First-principles data

BSF (space group P21/m) by vdW-DF3-opt1 (remark: without LO-TO splitting) → highest-frequency Γ mode without LO–TO splitting 1227 cm-1
CdZn3Se4 (space group R3m), +2.4% biaxial strain in the (11-20) plane, other dimensions held by DFT-HSE06 (remark: without LO-TO splitting) → highest-frequency Γ mode without LO–TO splitting 221 cm-1
hexagonal TiO (space group #189), +4.5% biaxial strain in (0001), no Poisson relaxation by DFT-r2SCAN (remark: without LO-TO splitting) → highest-frequency Γ mode without LO–TO splitting 495 cm-1
tetragonal AgSr2LiO4 (space group #123) by HSEsol (remark: without LO-TO splitting) → highest-frequency Γ mode without LO–TO splitting 623 cm-1
Mg2HfZrN4 (space group P2/m) by PET-OMat-S (machine-learned potential) (remark: without LO-TO splitting) → highest-frequency Γ mode without LO–TO splitting 642 cm-1
tetragonal BiZrY (space group #129) by optB88-vdW (remark: without LO-TO splitting) → highest-frequency Γ mode without LO–TO splitting 206 cm-1
TaNbW2 (space group Fm-3m) by SevenNet-0 (machine-learned potential) (remark: without LO-TO splitting) → highest-frequency Γ mode without LO–TO splitting 153 cm-1
Sn3TeSe5 (space group R3), +1.5% biaxial strain in the (0001) plane by DFT (LDA) (remark: without LO-TO splitting) → highest-frequency Γ mode without LO–TO splitting 225 cm-1